Simulation summary

We ran transition-state theory on r2SCAN+rVV10 on the reaction Ru(EtCp)(dmpd) → C14H19Ru* + H* (by C-H scission; Ru(EtCp)(dmpd) = (2,4-dimethylpentadienyl)(ethylcyclopentadienyl)ruthenium) at a full inhibitor layer of 3-hexyne (bound by hexyne → C6H9* + ½ H2; 3.2 per nm²) on bare ruthenium(0001) (1.57 nm² supercell, gas pressure 10 Pa) (remark: not checked against measurements; a product has no bond to the surface, and might desorb; with estimated vibrations) and found that its log10 of the reverse rate constant in s⁻¹ (250 °C) is 4.3. When As at the Si position paired with B at the Si position in alpha-quartz silicon(IV) oxide (P3_221) (charge -1, spin 1/2, about C1 symmetry, nucleus: O with 1 B at 1.46 Å and 1 Si at 1.60 Å, 3.9 Å from the atom with the most spin) is calculated with r2SCAN on HSE06 geometries (remark: this charge is never the stable one; in a test radical the isotropic part was over 25% off the all-electron value), the isotropic ¹⁷O hyperfine coupling a is -6.84 MHz and the axial ¹⁷O hyperfine coupling b (A∥ = a + 2b) is -5.71 MHz. When a near-interface Ge DB (three Ge back bonds) with extra F in HfO2/Ge(001) (0.4 Å beneath the top (001) surface of Ge in contact with HfO2, interface 1) is calculated with DFT (r2SCAN) (remark: one site in one model; the site was built around H, so may be tight; a lower structure may be missing; not checked against measurements), the passivation reaction energy (negative if exothermic) exchanging atoms with F2 molecules (Fermi level at mid-gap of Ge) is -4.04 eV and the passivation reaction energy (negative if exothermic) from HF, releasing 1/2 H2 (Fermi level at mid-gap of Ge) is -1.22 eV. We ran rev-vdW-DF2 on Ti(CH3)CpCl2 adsorbed on Al-terminated γ-TiAl(110) and found that its longest Ti-Cl bond length within the adsorbate is 2.44 Å. When gaseous Ir(NMe2)⁺ (doublet, cation of: (dimethylamido)iridium) is calculated with ωB97X-D3(BJ) (remark: a ground state's spin is unsure), the zero-point energy is 2.235 eV. We ran scalar-relativistic LDA on a neutral V atom interacting with a neutral Tl atom in vacuum (lowest-energy state found, zero impact parameter, as a function of c.m. collision energy) (remark: not checked against measurements) and found that its distance of closest approach (at 300 eV) is 0.883 Å, its distance of closest approach (at 1000 eV) is 0.650 Å and its distance of closest approach (at 3000 eV) is 0.4655 Å. When the band of the C-H stretch of CH3 bonded to O (one mode per cell) at the reacting site after the step O-H* + Hf(MeCp)2Me(OMe) → O-Hf(MeCp)2(OMe)* + CH4 on hydroxylated α-Al2O3(0001) (15.3 bridging OH/nm²) (supercell cross-section 1.4 nm²) is calculated with rev-vdW-DF2 (remark: the product may have lower forms), the mean length of the stretching bonds is 1.107 Å. We ran ωB97M-V//ωB97X-D3(BJ) on the gas-phase ion-pair formation e⁻ + GaMe(dmae) → Ga(dmae)⁺ + CH3⁻ + e⁻ (dmae: 2-dimethylaminoethoxo) (remark: not checked against measurements) and found that its thermochemical threshold energy at 0 K is 8.57 eV.